DFT results

Within r2SCAN+rVV10 with HSE06 band edges, tetragonal BaTiO3(100)/rhombohedral KYS2(0001), coincidence cell 3 is found to have a valence-band offset (BaTiO3 minus KYS2) of -2.48 eV and a conduction-band offset (BaTiO3 minus KYS2) of -2.45 eV. P-4m2 InGaSb2(112) [zincblende (110)] on I4/mmm Th2N2Te(103) was studied in r2SCAN+rVV10 with HSE06 band edges, where its valence-band offset (InGaSb2 minus Th2N2Te) equals 1.08 eV and its conduction-band offset (InGaSb2 minus Th2N2Te) equals -0.857 eV.